Formula; Symmetry; Case; Functional; Remark; Electron affinity [eV]; measured
LaLuO3; P21/m; (010) surface, 7.5 Å film; PBE; doubtful: the cells may differ in a second way, such as a distortion that only some of them made, so their differences needn't come from the stated change; 1.46; -
HgTe; F-43m; (110) surface, 4.6 Å film; r²SCAN; -; 3.65; HgTe (F-43m): electron affinity = 5.5 eV
CsAgCl2; Cmcm; (001) surface, 5.8-Å-thick slab; RPBE+D3(BJ); -; 2.37; -
SrCa2F6; Immm; (110) surface, 6.5-Å-thick slab; HSE06@PBE; -; 1.22; -
ZrTiSnSe6; Cm; free-standing 2D crystal, 2-layer; PBE+D3(BJ); -; 5.51; -
BiNbS2Se2; Pm; free-standing 2D crystal, 3-layer; PBE+D3(BJ); doubtful; 5.33; -
low cristobalite (silicon dioxide); -; (001) surface, 8.8-Å-thick slab; PBE+D3(BJ); -; 4.50; SiO2 (amorphous): electron affinity = 0.9 eV (300 K, approximate)
barium dihydride (BaH2); Pnma; (010) surface, 10.3-Å-thick slab; PBE; -; 0.97; -
K2Au2GeSe4; -; slab model of the (010) surface, around 10 Å in thickness, indices relative to the ordered structure's axes, outermost Se exchanged for S; PW91; -; 3.58; -
ordered Sn0.5Si0.5O2; Cmmm; (010) surface, 12.9-Å-thick slab; PBEsol; -; 5.82; -
Ga2AlAs2Sb; Pmn2_1; (100) surface, 6.2-Å-thick slab; LDA; -; 4.97; -
double perovskite strontium nickel tungstate; I4/m; (100) surface, 5.6-Å-thick slab; PBE; not the ground state; 3.52; -
BaCl2; -; (110) film, about 10 Å thick; HSE06@PBE; -; 1.20; -
ordered In0.5Ga0.5N; P3m1; (11-20) surface, 10.1-Å-thick slab; PBE+D3(BJ); -; 4.41; -
CdGePAs; R3m; (11-20) surface, 10.2 Å film; PBE; -; 4.68; -
NaCuO2; C2/m; (100) surface, 8.6 Å film; PBE; -; 5.10; -
Ga2AlP2Sb; I-4m2; (100) surface, 4.1-Å-thick slab; PBEsol; -; 3.84; -
theta-aluminium oxide; -; (100) surface, 17.4-Å-thick slab; HSE06@PBE; -; 2.17; Al2O3 (amorphous): electron affinity = 3 eV
ordered AlAs0.5Sb0.5; R3m; (11-20) surface, 8.5-Å-thick slab; PBE; -; 4.13; -
carborundum (SiC); Cm; (010) surface, 5.8-Å-thick slab; PBEsol; -; 4.70; SiC (6H, P63mc): electron affinity = 3.8 eV
ZrOSe; P4/nmm; (100) surface, 9.1-Å-thick slab; r²SCAN; -; 4.10; -
ordered Cd0.5Hg0.5S; -; slab model of the (11-20) surface, roughly 8 Å in thickness, corresponding to a {110} face of the cubic parent; LDA; -; 5.02; -
Al2NP; P3m1; (11-20) surface, 5.2 Å film; PW91; -; 3.86; -
δ-gallium(II) selenide; P6_3mc; free-standing 2D crystal, 3-layer; PBE+D4; -; 3.96; GaSe (phase not stated): electron affinity = 3.35 eV